Computed values

We ran PBEsol + spin-orbit coupling on Sn<sub>2</sub>Se<sub>3</sub> (tin sesquiselenide) (P-3m1) and found that its resistivity at 300 K with current parallel to a is 71 μΩ cm and its ρ<sub>c</sub>(300 K) is 75 μΩ cm. When Ge<sub>2</sub>O<sub>7</sub>Ta<sub>2</sub> (Cmc2<sub>1</sub>) is calculated with r2SCAN meta-GGA (remark: signs depend on the cell's orientation), the NLO coefficient d33 is -5.29 pm/V, the NLO coefficient d31 is -2.24 pm/V and the NLO coefficient d32 is -2.21 pm/V.